DFT results

Task: estimate the r2SCAN+rVV10 result for C$_{18}$H$_{4}$F$_{10}$N$_{2}$O (space group #1).
Answer: first-neighbor distance r(C–H) 1.08 Å, first-neighbor distance r(C–N) 1.29 Å, first-neighbor distance r(C–F) 1.32 Å and first-neighbor distance r(C–O) 1.36 Å

Q: What does r2SCAN give for TlEuMnS3 (space group P21/m)?
A: The first-neighbor distance r(Mn–S) is 2.37 Å, the first-neighbor distance r(Eu–S) is 2.87 Å and the first-neighbor distance r(Tl–S) is 3.23 Å.

Q: What does r2SCAN give for Ca$_{2}$FeLiN$_{2}$ (space group #136)?
A: The first-neighbor distance r(Fe–N) is 1.82 Å, the first-neighbor distance r(Li–N) is 1.94 Å and the first-neighbor distance r(Ca–N) is 2.51 Å.

Q: What does r2SCAN+U+rVV10 give for MnHCl4 (space group C2/c)?
A: The first-neighbor distance r(H–Cl) is 1.55 Å and the first-neighbor distance r(Mn–Cl) is 2.26 Å.